Simulation summary

Formula  Symmetry  Case  Functional  Remark  Result  experimental value
molybdenum rhenium sulfide MoReS4  P-6m2, hexagonal  keeping the MoReSe4 lattice  PBEsol  -  average DOS within approximately ±0.2 eV of the Fermi level 0.492 states/eV per atom  -
CuInAsCl  R3m  -  r²SCAN+D3(BJ)  doubtful  average DOS within approximately ±0.2 eV of the Fermi level 0.452 states/eV per atom  -
Ni-Cu-Al compound Ni2Cu3Al3  P-6m2, hexagonal  keeping the Pt2Cu3Al3 lattice  PBE  -  average DOS within approximately ±0.2 eV of the Fermi level 0.539 states/eV per atom  -
niobium tin selenide NbSnSe4  P2/m, monoclinic  keeping the NbSnS4 lattice  PBE+D3(BJ)  -  average DOS within approximately ±0.2 eV of the Fermi level 0.405 states/eV per atom  -
Li3Cu3PAs  P3m1, trigonal  +1% [1-100] uniaxial strain  RPBE  -  average DOS within approximately ±0.2 eV of the Fermi level 0.058 states/eV per atom  -
manganese aluminum carbide Mn3AlC  Pm-3m, cubic  -  PBEsol  -  average DOS within approximately ±0.2 eV of the Fermi level 0.734 states/eV per atom; spin polarization around the Fermi energy -37.61 %; largest local magnetic moment (spin contribution) 1.275 Bohr magnetons  ordered moment = 1.25 μB (perovskite type, for Mn)
PdPtNi2O4  C2/m  -  LDA  -  average DOS within approximately ±0.2 eV of the Fermi level 0.674 states/eV per atom  -
Hf2CSi  R-3m, rhombohedral  keeping the Nb2CSi lattice  PBE  -  average DOS within approximately ±0.2 eV of the Fermi level 0.288 states/eV per atom; Fermi-surface average of vF 6.631 10⁵ m/s  -